DFT results

## Ga5HfRu [P4/mmm], W incorporated on the Hf sublattice, 1 of 4 replaced
r2SCAN results
density of states within about 0.4 eV of the Fermi energy: 0.354 states/eV per atom

## O5Sc2V [I-4]
HSE06 results
remark: doubtful: it includes the strain energy of another functional's geometry
heat of formation: -3.35 eV atom⁻¹

## CrZn4 [I4/m], (110) surface, 8.4 Å slab
HSE06 results
theoretical bandgap: 0.00 eV

## Ca2Zn4GeSi3 [C222], In substituting for Si (5-fold site), 1 in 9
LDA results
density of states within about 0.4 eV of the Fermi energy: 0.214 states/eV per atom

## AsI5Pb4 [C2/m]
PET-MAD-S 1.6+D3(BJ) (machine-learned potential) results
remark: without LO-TO splitting
highest Γ-point phonon frequency: 147 cm-1

## Br6MnV2 [C2/m]
optB86b-vdW results
remark: not the ground state; doubtful: it includes the strain energy of another functional's geometry
heat of formation: -1.05 eV atom⁻¹

## C3N3P2Ti8 [P-3m1]
vdW-DF-cx results
density of states within about 0.4 eV of the Fermi energy: 0.342 states/eV per atom

## ordered Hg0.25Zn0.75S0.5Te0.5 [Cm]
r2SCAN0 results
theoretical bandgap: 1.08 eV

## Cl5RbSn2 [I4/mcm]
SCAN results
remark: doubtful: it includes the strain energy of another functional's geometry
heat of formation: -1.45 eV atom⁻¹

## Ga4In2S5Se [Cm]
HSE06+D3 results
cell parameter a: 19.41 Å
lattice constant b: 3.700 Å
cell parameter along the c axis: 9.238 Å
ρ: 4.278 g/cm^3
average distance from each atom to its closest neighbor: 2.388 Å
angle between the a and c axes of the conventional cell: 119.0 deg

## BaPt2In [R-3m]
SevenNet-0 (machine-learned potential) results
remark: without LO-TO splitting
highest Γ-point phonon frequency: 141 cm-1

## Ca3Sn [P63/m], (10-10) surface, 12.4 Å film
PBEsol results
density of states within about 0.2 eV of the Fermi energy: 0.484 states/eV per atom